Simulation summary

[DFT (LDA)] InZr2N (space group P63/mmc): average DOS within approximately ±0.4 eV of the Fermi level = 0.404 states/eV per atom
[DFT-r2SCAN] Ti3Zr2C2N3 (space group C2/m), (100) surface, 4.5 Å film: average DOS within approximately ±0.2 eV of the Fermi level = 0.495 states/eV per atom
[DFT-HSE06] CuClI(010) slab (space group P-1), 11.7 Å thick film (remark: doubtful: the run may have ended in a false, metastable or unconverged electronic or spin state): calculated band-gap energy = 0.00 eV
[DFT (LDA)] Pd4SrSi2(001) slab (space group P42/mnm), 5.6 Å thick film: average DOS within approximately ±0.2 eV of the Fermi level = 0.401 states/eV per atom
[PET-OMAD-S (machine-learned potential)] Zr3Hf5Ti (space group P-62m): S-wave velocity of the polycrystalline material = 2.013 km/s, elastic Debye temperature θD = 242.6 K
[DFT-PBEsol] OsK2Cs2O4(010) slab (space group C2/m), 6.4 Å thick film: valence band maximum below the vacuum level = 1.35 eV
[DFT-PBEsol] Sn2Ir (space group Fm-3m), Sb_Sn, sublattice concentration 1/16: average DOS within approximately ±0.4 eV of the Fermi level = 0.428 states/eV per atom
[optB88-vdW] Cu2YLaSi2, slab model of the (11-20) surface, ~8 Å thick, indexed on the ordered crystal's axes: WF = 3.77 eV
[r2SCAN+D3(BJ)-ATM] CdZn2STe2 (space group P3m1), neutral Cd vacancy, 24-atom cell, from the pure elements: E_form = 3.35 eV
[HISS] W3Ta4 (space group I4/mmm), W_Ta^{0} (next to 9 Ta and 5 W), supercell size: 35 atoms: average DOS within approximately ±0.4 eV of the Fermi level = 0.671 states/eV per atom
[r2SCAN+SOC] Mg2NiGa8 (space group Cmmm), Al substituting for Ga (site 2 of 3), 1 in 24 (remark: doubtful: it includes the strain energy of another functional's geometry): substitutional energy = 0.02 eV
[DFT-HSE06] NiIrGe2(110) slab (space group Pmc21), 9.1 Å thick film (remark: doubtful: it includes the strain energy of another functional's geometry): surface energy per unit area = 1.53 J/m^2
[DFT (LDA)] Na2Ge3P3 (space group P-1), Mg_Na (12-fold site), sublattice concentration 1/8 (remark: doubtful: it includes the strain energy of another functional's geometry): substitutional energy = 1.00 eV
[DFT-r2SCAN] AlZr4Ge7 (space group C2), Al_Ge^{0} (site 5 of 5), supercell size: 48 atoms: average DOS within approximately ±0.4 eV of the Fermi level = 0.227 states/eV per atom
[DFT-PBEsol] Rh3TiSc2 (space group P4/mmm): calculated band-gap energy = 0.00 eV
[DFT-PBEsol] Cr4Mo (space group I4/m), Vac_Cr^{0}, 25-atom cell, Mo-rich growth conditions: E_form = 2.82 eV
[DFT-r2SCAN] InY3N2 (space group P63/mmc), Y_In^{0}, supercell size: 36 atoms: mean outward relaxation of the nearest neighbours around the defect = 0.039 Å, maximum host-atom displacement = 0.083 Å
[DFT-r2SCAN] Ga5N2P2As(100) slab (space group Imm2), 7.3 Å thick film: CBM depth below vacuum = 4.11 eV
[DFT-r2SCAN] CsAg2BrCl2 (space group Cmcm): effective mass of electrons = 0.43 m_0
[PET-MAD-S 1.6 (machine-learned potential)] Bi3SbSi6S18 (space group P3): highest Γ-point phonon frequency of the simulation cell = 565.0 cm⁻¹
[v2-sregTM] BaSrPdAl (space group R3m), (11-20) surface, 8.8 Å film: WF = 2.79 eV
[rev-vdW-DF2] alpha-MgCl2 (space group R-3m), sheet, 2 layers: CBM depth below vacuum = 2.60 eV
[BEEF-vdW] CuCaBaO3(100) slab (space group C2/m), 18.6 Å thick film: average DOS within approximately ±0.2 eV of the Fermi level = 0.119 states/eV per atom
[DFT-PBEsol] Ti2Co3Sn2 (space group R3m), Cu substituting for Co (site 3 of 3), 1 in 12: substitutional energy = 0.55 eV